Calculated properties

Formula	System	Theory	Remark	Result
a-In2O3	O atom (neighbours In at 2.05 Å (which has 4 O), In at 2.14 Å (4 O), In at 2.24 Å (6 O), In at 2.51 Å (6 O); 1.92 Å from the defect) at an O vacancy with one H 3.8 Å away (charge -1; as H on metal; the missing O was bonded to 3 In; the metals nearest to the vacant site are In at 1.8 Å, In at 1.9 Å, In at 2.2 Å, In at 3.5 Å and In at 3.5 Å)	r2SCAN	not checked against measurements; a learned potential made the glass; it may ionize in a larger cell; metals trap two of the electrons, and in HSE06 such forms are almost never as stable as charge +1; without the cell's charged background, about 0.2 eV higher per unit of positive charge; with the core hole its sign may differ	initial-state O 1s core-level binding energy shift relative to the O average in the defect-free film -0.03 eV; defect-induced initial-state shift in the O 1s binding energy of the same atom 0.47 eV
single F atom on a freestanding h-BN monolayer with one N vacancy	the relaxed defect's two sides differ, and one is called the upper, at the transition state for passing through	RPBE-D3(0) on r2SCAN+rVV10 geometries	-	magnitude of the strongest oppositely oriented atomic moment, PAW-sphere integration 0.36 μ_B; largest on-site moment in the PAW sphere, magnitude 0.36 μ_B